amorphous HfO2 film surface with an areal OH density of 6.7/nm², reaction O-H* + HfCl4 → O-HfCl3* + HCl at a full inhibitor layer of phenylphosphonic acid (bound by PhPO3H2 + OH* → PC6H5O3* + H* + H2O; 3.3 per nm²), A = 1.19 nm², P = 10 Pa / transition-state theory on HSE06-D3(BJ)//r2SCAN+rVV10 (remark: not checked against measurements; an unconfirmed saddle; one patch of a glass that a learned potential made; with estimated vibrations) / base-10 logarithm of the per-site net rate in s⁻¹ at 150 °C, assuming no competing reactions: 0.2 / base-10 logarithm of the per-site net rate in s⁻¹ at 250 °C, assuming no competing reactions: 0.0 / base-10 logarithm of the per-site net rate in s⁻¹ at 350 °C, assuming no competing reactions: -0.3
bare Ru(0001), reaction CoCp2 → C10H9Co* + H* (by C-H scission; CoCp2 = bis(cyclopentadienyl)cobalt) at a full inhibitor layer of acetylacetone (enol) (bound by Hacac → C5H7O2* + ½ H2; 2.5 per nm²), 1.57 nm² cell / r2SCAN+rVV10 (remark: not checked against measurements; the inhibitors move aside, over an unknown barrier) / reaction energy from the separated reactants to the adsorbed products: -0.51 eV
amorphous SiO2 film surface with an areal OH density of 4.1/nm², reaction O-H* + Ru(EtCp)2 → O-Ru(EtCp)* + EtCpH (Ru(EtCp)2 = bis(ethylcyclopentadienyl)ruthenium) at a full inhibitor layer of bis(dimethylamino)dimethylsilane (bound by SiMe2(NMe2)2 + H* → SiC4H12N* + C2H7N; 2.1 per nm²), less one molecule per cell,, A = 1.45 nm², P = 10 Pa / transition-state theory on optB88-vdW//r2SCAN+rVV10 (remark: not checked against measurements; one patch of a glass that a learned potential made; the reference layer relaxed to a lower form; the slab has a lower form; with estimated vibrations) / base-10 logarithm of the per-site net rate in s⁻¹ at 150 °C, assuming no competing reactions: -17.1 / base-10 logarithm of the per-site net rate in s⁻¹ at 250 °C, assuming no competing reactions: -12.8 / base-10 logarithm of the per-site net rate in s⁻¹ at 350 °C, assuming no competing reactions: -10.6
bare TiN(100), bis(cyclopentadienyl)nickel adsorbed on a full inhibitor layer of aniline (bound by aniline → C6H6N* + ½ H2; 4.5 per nm²), 1.78 nm² cell / rev-vdW-DF2//r2SCAN+rVV10 (remark: not checked against measurements; its electronic state is in doubt) / non-dissociative adsorption energy (negative if bound): -0.43 eV
amorphous Si3N4 film surface with NH2 and NH site densities of 4.3 and 4.3 nm⁻², respectively, HfCl4 adsorbed on a full inhibitor layer of phenol (bound by phenol → C6H5O* + H*; 1.7 per nm²), 1.16 nm² surface unit cell / transition-state theory on ωB97M-V//r2SCAN+rVV10 (remark: not checked against measurements; one patch of a glass that a learned potential made; the slab has a lower form; with estimated vibrations) / Arrhenius desorption activation energy of the intact molecule at 250 °C: 2.10 eV / 150 °C rate constant for desorption as the intact molecule, as log10(k/s⁻¹): -6.2 / 250 °C rate constant for desorption as the intact molecule, as log10(k/s⁻¹): -1.4 / 350 °C rate constant for desorption as the intact molecule, as log10(k/s⁻¹): 1.8
clean W(110), tetrakis(dimethylamido)hafnium adsorbed on a full inhibitor layer of benzenethiol (bound by PhSH → C6H5S* + ½ H2; 2.0 per nm²), less one molecule per cell,, 1.48 nm² surface unit cell / transition-state theory on r2SCAN+rVV10 (remark: not checked against measurements; with estimated vibrations) / Arrhenius desorption activation energy of the intact molecule at 250 °C: 2.41 eV / log10 of the pre-exponential for desorption of the adsorbed molecule without reaction, in s⁻¹, at 250 °C: 23.7 / 150 °C rate constant for desorption as the intact molecule, as log10(k/s⁻¹): -5.1 / 250 °C rate constant for desorption as the intact molecule, as log10(k/s⁻¹): 0.5 / 350 °C rate constant for desorption as the intact molecule, as log10(k/s⁻¹): 4.2
clean Mo(110), Mo(CO)6 adsorbed on a full inhibitor layer of acetic acid (bound by AcOH → C2H3O* + O* + ½ H2; 3.9 per nm²), less one molecule per cell,, 1.54 nm² surface unit cell / optB88-vdW//r2SCAN+rVV10 (remark: not checked against measurements) / non-dissociative adsorption energy (negative if bound): -0.88 eV
wurtzite-type CoO(0001) surface with a bridging OH coverage of 5.7 nm⁻² (model of the native oxide of Co), bis(ethylcyclopentadienyl)ruthenium adsorbed on a full inhibitor layer of butylphosphonic acid (bound by BuPO3H2 → PC4H10O3* + H*; 2.8 per nm²), less one molecule per cell,, 1.40 nm² surface unit cell / rev-vdW-DF2//r2SCAN+rVV10 (remark: not checked against measurements; this method nearly closes the oxide's gap) / non-dissociative adsorption energy (negative if bound): -0.96 eV
clean Cu(111), reaction [C4H9S]* + Hf(MeCp)2Me2 → Me* + [C4H9S]Hf(MeCp)2Me (Hf(MeCp)2Me2 = dimethylbis(methylcyclopentadienyl)hafnium) at a full inhibitor layer of butanethiol (bound by BuSH → C4H9S* + ½ H2; 6.1 per nm²), 1.48 nm² surface unit cell / r2SCAN+rVV10 (remark: not checked against measurements; a structure isn't fully relaxed; a surface atom is drawn up, over an unknown barrier; an inhibitor lifts off the surface, over an unknown barrier; from a constrained structure, not a true saddle; its electronic state is in doubt) / TS energy relative to separated reactants: 3.85 eV / reaction barrier from the adsorbed state: 4.31 eV
bare cubic TaN(100), distorted, reaction MoO2Cl2 → MoOCl2* + O* at a full inhibitor layer of aniline (bound by aniline → C6H6N* + ½ H2; 3.9 per nm²), 1.54 nm² cell / rev-vdW-DF2//r2SCAN+rVV10 (remark: not checked against measurements; from a constrained structure, not a true saddle; its electronic state is in doubt; other bonds change too; the adsorbed precursor is ionized, so this holds only at about one per cell; the ideal slab's distortion is peculiar to this cell) / reaction barrier from the adsorbed state: 0.40 eV
clean β-Mo2N-type tetragonal W2N(001), tetrakis(dimethylamido)hafnium adsorbed, 1.46 nm² surface unit cell / r2SCAN+rVV10 (remark: not checked against measurements; the slab has a lower form) / non-dissociative adsorption energy (negative if bound): -4.87 eV
pristine amorphous Al2O3, reaction RuCp2 → Ru(C5H5)* + C5H5* (RuCp2 = bis(cyclopentadienyl)ruthenium), A = 1.11 nm², P = 10 Pa / transition-state theory on ωB97M-V//r2SCAN+rVV10 (remark: r2SCAN+rVV10 missed its lab check on sticking probabilities; a lower path may exist; includes a rearrangement of the surface; one patch of a glass that a learned potential made) / Arrhenius activation energy referenced to the adsorbed state at 250 °C: 2.82 eV / common logarithm of the forward reaction rate coefficient (per second, from the adsorbed state) at 250 °C: -13.2 / log10 of the forward rate per site in s⁻¹ at 250 °C, ignoring the reverse reaction: -15.0